compound  system  functional  remark  result
gaseous AgCl(N2)  name: chloro(dinitrogen)silver  binary-encounter-Bethe (BEB) theory on Hartree-Fock orbitals with an ωB97M-V threshold  not checked against measurements; Hartree-Fock's electronic state may differ from DFT's  peak total electron-impact ionization cross section 11.0 Å²; electron energy at the peak of the ionization cross section 80 eV
amorphous HfO2 with 6.7 OH per nm²  N atom (in C6H18HfN3; bonded to 2 C and Hf, and to Hf of the surface) of the adsorbed product of the step O-H* + Hf(NMe2)4 → O-Hf(NMe2)3* + HNMe2, coverage 0.84 per nm²  r²SCAN+rVV10  one small patch, and a learned potential made the glass; the product may have lower forms  shortest bond length N-C 1.46 Å; longest bond length N-C 1.47 Å; bond length N-Hf 2.25 Å; bond length N-Hf (to the surface) 2.29 Å; height above the adsorbate-free surface's top heavy atom -0.8 Å
gas-phase dissociation GeMe(OH)3 → Ge(OH)3 + CH3  -  PBE0-D3(BJ)//ωB97X-D3(BJ)  not checked against measurements  bond dissociation energy at 0 K 3.38 eV
bare Mo(110)  benzenethiol adsorbed, 1.12 nm² cell  rev-vdW-DF2//r²SCAN+rVV10  this method missed its lab check on desorption  molecular adsorption energy (negative if bound) -3.43 eV
the reaction CCCCC* → CCCC* + C* on Al/Co-terminated CoAl(110)  -  optB88-vdW//rev-vdW-DF2  the same calculation in rev-vdW-DF2 missed its lab check  activation barrier from the adsorbed reactant 1.47 eV
B2 ruthenium monoaluminide  substitutional Mg impurity at the Al site (Mg_Al)  RPBE  not checked against measurements  isotropic principal value of the elastic dipole (positive if it expands the crystal) 4.1 eV
reaction HCOOH* → HCO* + OH* on Ru(0001) precovered with 1.3 (EtCp) per nm²  1.59 nm² cell  RPBE//rev-vdW-DF2  any barrier to entering the layer is left out  energy of the transition state relative to the gas-phase reactant 0.47 eV
gaseous WHF3  name: trifluorohydridotungsten  ωB97X-D3(BJ)  -  W-H distance 1.671 Å; W-F distance (center to ligand) 1.868 Å; F-W-F angle 118 degrees; smallest F-W-H angle 98 degrees; largest F-W-H angle 99 degrees
NH2/H-terminated Si(100)-(2×1) (one of each per dimer, all NH2 on the same side of the dimer row)  band of the antisymmetric N-H stretch of NH2 bonded to Hf and Si (one mode per cell) at the reacting site after the step N-H* + HfCl4 → N-HfCl3* + HCl, 1.2 nm² cell  PBEsol  the product may have lower forms  mean length of the stretching bonds 1.030 Å
amorphous Al2O3 with 7.2 OH per nm²  reaction Mo(CO)6 → Mo(CO)5* + CO at a full inhibitor layer of butanoic acid (bound by nPrCOOH + OH* → C4H7O2* + H2O; 4.5 per nm²), less one molecule per cell,, 1.11 nm² cell, gas at 10 Pa  transition-state theory on rev-vdW-DF2//r²SCAN+rVV10  not checked against measurements; an unconfirmed saddle; one patch of a glass that a learned potential made; the reference layer relaxed to a lower form; the slab has a lower form; with estimated vibrations  log10 of the net rate per site in s⁻¹, ignoring competing reactions (150 °C) -19.4; log10 of the net rate per site in s⁻¹, ignoring competing reactions (250 °C) -15.9; log10 of the net rate per site in s⁻¹, ignoring competing reactions (350 °C) -13.5
amorphous SiO2 with 4.1 × 10¹⁴ Si-CH3 groups/cm²  etch step (*O)2Si(CH3)2 + HF(g) → (*O)2SiF(CH3) + CH4(g) (HF replacing CH3), at the Si that starts bonded to O at 1.64, O at 1.65, C at 1.84 and C at 1.85 Å, whose 1.84 Å bond breaks, 1.45 nm² cell  r²SCAN+rVV10  this method missed its lab check on barriers; may include the release of crowding strain; one patch of a glass that a learned potential made; one site of one small amorphous model  activation barrier (from the adsorbed state) 1.77 eV; transition-state energy (relative to the separated reactants) 1.34 eV; reverse barrier (from the adsorbed products) 3.76 eV
an isolated pair of neutral Mg and Cd atoms  lowest electronic state found, spin-unrestricted  scalar-relativistic r²SCAN  -  expectation value of S² (1.8 Å apart) 0.00; expectation value of S² (2 Å apart) 0.00; expectation value of S² (2.2 Å apart) 0.00; expectation value of S² (2.4 Å apart) 0.00; expectation value of S² (2.6 Å apart) 0.00; expectation value of S² (2.8 Å apart) 0.00
hydrogen-free silicon oxycarbide glass with 9 atomic percent carbon (simulated as Si42C10O64)  reaction Si-O + NH3 → Si-NH2 + H-O of one molecule with one Si-O bond, at one 1.61 Å bond picked as typical, with the attacked Si bonded to 4 O, and the leaving O to 2 Si at an angle of 129° to the bond  PBE0-D3(BJ) on r²SCAN+rVV10 geometries  the same calculation in r2SCAN+rVV10 missed its lab check on reaction energies; the glass is a bond-switching model; the attacked bond doesn't fully break  reaction energy (from the free gas and the empty glass, negative if favourable) 0.80 eV
thermal ALD of IrAl on Al/Ir-terminated IrAl(110) using Ir(CH2CHCH2)3, Al(CH3)3 and H2 in sequence  doses: 10 Pa for 2 s then 100 Pa for 10 s then 100 Pa for 10 s, with 5 s purges  a mean-field microkinetic model on r²SCAN+rVV10//rev-vdW-DF2 (worse than guessing on published processes)  this model missed its lab check; the model has no sink for the precursor's carbon, so any that stays limits growth; self-limited growth, off the film's composition; not yet steady  net Al growth per cycle (200 °C) 0.0059 atoms/nm²; net Ir growth per cycle (200 °C) 0.94 atoms/nm²
pseudomorphic Ni on Al(110)  -  rev-vdW-DF2  the same calculation in r2SCAN+rVV10 missed its lab check on wetting; two layers have merged into one denser, buckled layer; includes a change of the substrate itself; a form with a torn or sheared substrate is lower  energy per atom to add monolayer 3 from the unstrained bulk metal -0.29 eV; energy to add 3 monolayers together from the unstrained bulk metal, per cell with one atom in each -0.05 eV
initially bare CoSi2(111), ending in a Si-Co-Si trilayer, after adsorbing 24.6 F per nm²  removal of one surface atom as SiF4(g), 1.10 nm² cell  rev-vdW-DF2//r²SCAN+rVV10  not checked against measurements; a rebuilt layer, which a real surface needn't reach; an upper bound; r2SCAN+rVV10's magnetism here may be an artefact  removal energy (at the easiest site found, with any ligands taken from the surface) -0.18 eV
Si3H8 adsorbed on Si-terminated tetragonal MoSi2(112)  -  detailed balance with unit sticking on rev-vdW-DF2  this method missed its lab check on binding energies  log10 of the desorption rate constant in s⁻¹ (200 °C) 11.2; log10 of the desorption rate constant in s⁻¹ (300 °C) 12.0; log10 of the desorption rate constant in s⁻¹ (400 °C) 12.6
surface reaction Ni(PF3)3_ads → Ni(PF3)2_ads + PF3_ads at the Ni/Si-terminated (111) surface of NiSi  -  harmonic transition-state theory on optB88-vdW//rev-vdW-DF2  the same calculation in rev-vdW-DF2 missed its lab check on barriers; an earlier saddle may be higher  log10 of the forward rate constant in s⁻¹ (200 °C) 6.5; log10 of the forward rate constant in s⁻¹ (300 °C) 7.5; log10 of the forward rate constant in s⁻¹ (400 °C) 8.2; log10 of the backward rate constant in s⁻¹ (300 °C, per site at unit coverages) 3.8
free-standing (010) slab of monoclinic (P21/c) ZrO2 with 6 cation layers  with 1 HCl taken up on each face per 27 Å² cell  one-shot HSE06 on r²SCAN+rVV10 orbitals and geometries  not checked against measurements; sensitive to the arrangement of H; the k-mesh can miss a band edge  electron affinity (from the bulk band edge, mean of both faces) 3.79 eV
clean Cu(111)  reaction [CH3S]* + Ru(tmm)(CO)3 → [CH3S]Ru(tmm)(CO)2* + CO (Ru(tmm)(CO)3 = tricarbonyl(trimethylenemethane)ruthenium) at a full inhibitor layer of methanethiol (bound by MeSH → CH3S* + ½ H2; 6.1 per nm²), 1.48 nm² cell, gas at 10 Pa  transition-state theory on rev-vdW-DF2//r²SCAN+rVV10  not checked against measurements; an unconfirmed saddle; with estimated vibrations  log10 of the net rate per site in s⁻¹, ignoring competing reactions (150 °C) -19.4; log10 of the net rate per site in s⁻¹, ignoring competing reactions (250 °C) -15.8; log10 of the net rate per site in s⁻¹, ignoring competing reactions (350 °C) -13.4
gaseous TiEtCl3  name: trichloro(ethyl)titanium  B2GP-PLYP-D3(BJ)//ωB97X-D3(BJ)  not checked against measurements  vertical ionization energy 9.97 eV; adiabatic ionization energy 9.16 eV; vertical electron affinity 1.51 eV; adiabatic electron affinity 2.04 eV; anion vertical detachment energy 2.44 eV
amorphous In-Ga-Zn oxide (In:Ga:Zn = 3:1:1)  O atom (bonded to 4 In; 3.57 Å from the defect) at interstitial H (charge +1; as a hydroxyl; nearest metals In at 2.6 Å, In at 2.6 Å, In at 2.8 Å, In at 2.9 Å and In at 3.1 Å)  r2SCAN  such values missed their lab check; a learned potential made the glass  quadrupole coupling C_Q of ¹⁷O 2.52 MHz; field-gradient asymmetry η 0.39
bare rutile TiO2(110)  ligand transfer O* + SO2Cl2 → O-SO2Cl* + Cl*, which hands Cl to a top Ti atom (originally bonded to 5 O), 1.15 nm² cell  transition-state theory on HSE06-D3(BJ)//r²SCAN+rVV10  not checked against measurements; a higher saddle may lie on the way; sensitive to the slab's thickness; the barrier may be largely the molecule's release from another site  log10 of the rate of crossing the barrier in s⁻¹ (from the gas at 1 Torr, per free site, 150 °C) -9.7; log10 of the rate of crossing the barrier in s⁻¹ (from the gas at 1 Torr, per free site, 250 °C) -7.7; log10 of the rate of crossing the barrier in s⁻¹ (from the gas at 1 Torr, per free site, 350 °C) -6.3; log10 of the rate constant of crossing the barrier in s⁻¹ (from the adsorbed state, 150 °C) -9.7; log10 of the rate constant of crossing the barrier in s⁻¹ (from the adsorbed state, 250 °C) -5.4; log10 of the rate constant of crossing the barrier in s⁻¹ (from the adsorbed state, 350 °C) -2.4
La in place of Hf paired with a vacancy of O at the 180° domain wall on (100) in polar orthorhombic (Pca21) HfO2  with the tetragonal pattern reversed and the polar layers in register, charge +1, defect at (0, 0, 0) and (0.25, -0.25, -0.25) of the non-polar parent's cell, 3-fold O site, one defect per 51 Å² of wall, wall moving with oxygen crossing the cation plane  PBEsol on r²SCAN+rVV10 geometries  not checked against measurements; the wall slides freely from some places; uncorrected for its images' field, which can attract the wall  highest overall climb for the wall to pass the defect (easier direction) 1.057 eV; highest overall climb for the wall to pass the defect (harder direction) 1.315 eV